First-principles data

- HfVGa (space group Imma, No. 74), W_V center, 1 of 12 replaced: r²SCAN-L density of states within about 0.4 eV of the Fermi level 0.905 states/eV per atom
- Ir7Si (space group Fm-3m), neutral B interstitial, 32-atom cell: LDA density of states within about 0.4 eV of the Fermi level 0.729 states/eV per atom
- Nb5V3Pd (space group Imm2, No. 44): PBEsol density of states within about 0.4 eV of the Fermi level 1.022 states/eV per atom, energy of mixing from Nb8Pd and V8Pd in the I4/mmm structure 38.19 meV/atom
- ordered Ba0.5Sr0.5ZnSi0.5Sn0.5 (space group P3m1, No. 156): r²SCAN+SOC density of states within about 0.4 eV of the Fermi level 0.269 states/eV per atom
- Sr2Pt3NiAl4 (space group C222, No. 21), Hf_Sr center, 1 of 6 replaced: HSEsol density of states within about 0.4 eV of the Fermi level 0.413 states/eV per atom
- half-Heusler MnRhSb, Si_Sb center, 1 of 8 replaced: rVV10 density of states within about 0.4 eV of the Fermi level 0.669 states/eV per atom, spin polarisation near the Fermi level 13.57 %, net spin moment of the cell 25.25 μB, largest spin moment on one atom 3.685 μB
- ordered Zr0.5Hf0.5S1.5Te0.25Se0.25 (space group Cm, No. 8): r²SCAN+D3(BJ) density of states within about 0.4 eV of the Fermi level 0.144 states/eV per atom, energy of mixing from ZrHfS3Se and ZrHfS3Te in the Cm structure -0.472 meV/atom
- 4Ha-TaSe2, Sn_Se center (site 1 of 4), 1 of 32 replaced: BEEF-vdW (remark: doubtful: the cells may differ in a second way, such as a distortion that only some of them made, so their differences needn't come from the stated change) density of states within about 0.4 eV of the Fermi level 0.536 states/eV per atom
- ordered Hf0.25Zr0.75S0.25Te1.75 (space group P3m1, No. 156), Ti_Hf center, 1 of 4 replaced: r²SCAN+D3(BJ)-ATM density of states within about 0.4 eV of the Fermi level 0.239 states/eV per atom
- Hf3Ta2NbC6 (space group Pmm2, No. 25), N_C center (site 2 of 6), with 16.7% nitrogen: AM05 density of states within about 0.4 eV of the Fermi level 0.291 states/eV per atom
- Ca2Ir3PdGe4 (space group P-4m2): r2SCAN density of states within about 0.4 eV of the Fermi level 0.503 states/eV per atom
- Mg3Ru3Ga2B (space group P31m, No. 157), Hg_Ga center, 1 of 6 replaced: r²SCAN+SOC density of states within about 0.4 eV of the Fermi level 0.577 states/eV per atom
- Zr3Pt4 (space group R-3, No. 148): AM05 density of states within about 0.4 eV of the Fermi level 0.665 states/eV per atom
- YbPd (space group Pm-3m, No. 221), neutral V_Pd center, 32-atom host supercell: TASK (remark: doubtful) density of states within about 0.4 eV of the Fermi level 0.294 states/eV per atom
- L12 TiPd3, Sn_Ti center, 1 of 8 replaced: mTASK (remark: doubtful: the average over energy may be far from the value at the Fermi level itself, and can even change the other way) density of states within about 0.4 eV of the Fermi level 0.438 states/eV per atom
- ordered Hf0.5Ti0.5IrNi2Ge2 (space group I4mm, No. 107): r2SCAN density of states within about 0.4 eV of the Fermi level 0.816 states/eV per atom
- RhCu2Zn5 (space group C2/m, No. 12), neutral V_Zn center (next to 4 Rh and 8 Zn), 32-atom host supercell: HSE06 density of states within about 0.4 eV of the Fermi level 0.225 states/eV per atom
- Ni2VS4 (space group Imma, No. 74), Pt_Ni center (4-fold site), 1 of 8 replaced: r2SCAN (remark: doubtful) density of states within about 0.4 eV of the Fermi level 0.430 states/eV per atom, spin polarisation near the Fermi level 34.63 %, net spin moment of the cell 4.957 μB, largest spin moment on one atom 1.429 μB
- La3NiAl5 (space group P31m, No. 157), neutral V_Al center (6-fold site), 27-atom host supercell: AM05 density of states within about 0.4 eV of the Fermi level 0.696 states/eV per atom
- Ag3Cu2InSn2 (space group Pm): HISS (remark: doubtful: it relaxed to a cell whose proportions differ from the given one's by over 8%) density of states within about 0.4 eV of the Fermi level 0.231 states/eV per atom
- 4Hb-TaS2: rMGGAC density of states within about 0.4 eV of the Fermi level 0.513 states/eV per atom
- Ti6Ru7Al16 (space group Fm-3m, No. 225), neutral Al_Ti center, 29-atom host supercell: MGGAC density of states within about 0.4 eV of the Fermi level 0.445 states/eV per atom
- L12 AuCu3 (space group Pm-3m), In substituting for Cu, 4.17% In: PBEsol density of states within about 0.4 eV of the Fermi level 0.306 states/eV per atom
- Ba4BiP (space group P4/mmm, No. 123), neutral V_Bi center, 24-atom host supercell: WC density of states within about 0.4 eV of the Fermi level 1.154 states/eV per atom